According to r2SCAN+rVV10, GaN (wurtzite), La content 41.7% of cation sites (unstressed, disorder represented by a single Ga$_{28}$La$_{20}$N$_{48}$ quasirandom cell) has a mean Bader charge of Ga of 1.57 e, a mean Bader charge of La of 1.82 e and a mean Bader charge of N of -1.67 e. At the optB88-vdW//rev-vdW-DF2 level, adsorbed SiBrCl$_3$ on Si-terminated C54-TiSi$_2$(111) (remark: the same calculation in rev-vdW-DF2 missed its lab check on binding energies) shows a harmonic free energy of adsorption at 10 Pa (200 °C) of 0.74 eV, a harmonic free energy of adsorption at 10 Pa (300 °C) of 0.98 eV and a harmonic free energy of adsorption at 10 Pa (400 °C) of 1.23 eV. According to ωB97M-V//ωB97X-D3(BJ), the reaction SiH(NiPr$_2$)(g) → SiH(g) + NiPr$_2$(g) (remark: not checked against measurements) has a bond dissociation energy at 0 K of 4.05 eV. At the HSE level, the B$_{\mathrm{i}}$ defect in wurtzite aluminum nitride (chemical potentials referenced to the elemental phases) (remark: a lower state may be missing; not checked against measurements) shows a formation energy with Fermi level at valence band top (charge -1) of 10.86 eV, a formation energy with Fermi level at valence band top (charge -2) of 15.81 eV and a formation energy with Fermi level at valence band top (charge -3) of 21.11 eV. At the HISS level, an O vacancy near the interface of amorphous HfO$_2$ on single-layer MoS$_2$ (4.2 Å from interface 1 on the amorphous HfO$_2$ side, site bound to 3 Hf, Fermi energy at the valence band edge of the MoS$_2$ monolayer, chemical potential from molecular O$_2$) (remark: one site in one model; a lower structure may be missing; not checked against measurements) shows a formation energy (charge +2) of 0.57 eV. According to r²SCAN, an O atom (bonded to 4 In; 3.49 Å from the defect) at an O vacancy (charge 0; the missing O was bonded to 4 In; nearest metals In at 1.8 Å, In at 2.2 Å, In at 2.3 Å, In at 2.4 Å and Ga at 3.6 Å) in amorphous In-Ga oxide (In:Ga = 3:1) (remark: such values missed their lab check; a learned potential made the glass; the sign means little, as η is near 1) has a quadrupole coupling C_Q of ¹⁷O of 2.55 MHz and a field-gradient asymmetry η of 0.90. According to r²SCAN, a •Si≡O_3 centre near the polar-face 4H-SiC/SiO$_2$ interface (4.6 Å into the amorphous SiO2 from interface 1, the Si face, (0001), of 4H-SiC against SiO2, total charge 0, reaction: Si• + NH3 → Si-NH2 + H) (remark: one path at one site in one model; the bonds that change differ from those named; only H's modes are counted; not checked against measurements) has a zero-point correction to the forward barrier (with hydrogen) of -0.276 eV, a zero-point correction to the forward barrier (with deuterium) of -0.196 eV, a zero-point correction to the reverse barrier (with hydrogen) of 0.034 eV, a zero-point correction to the reverse barrier (with deuterium) of 0.024 eV, a zero-point correction to the reaction energy (with hydrogen) of -0.311 eV and a zero-point correction to the reaction energy (with deuterium) of -0.220 eV. According to r2SCAN+rVV10, the reaction Al(acac)2* + F* → Al vacancy + AlF(acac)2(g) at a top Al atom (originally bonded to 3 O and 3 F) on fluorinated α-Al$_2$O$_3$(0001) with 15.3×10¹⁴ F/cm² (in-plane supercell area: 1.37 nm2) (remark: not checked against measurements; a state may be metastable) has a desorption energy of the etch product of 2.06 eV.